Computed values

Task: estimate the r²SCAN+D3(BJ)+SOC result for Se substituting for I (site 2 of 5) in NbI5 (P21/c) (1 in 20) (remark: doubtful: it includes the strain energy of another functional's geometry).
Answer: substitution energy 1.12 eV

Q: What does GGA-PBEsol give for a (1 0 0)-oriented surface of RhPdAs (P4/nmm, no. 129) (9.6 Å thick)?
A: The vacuum work function is 4.81 eV.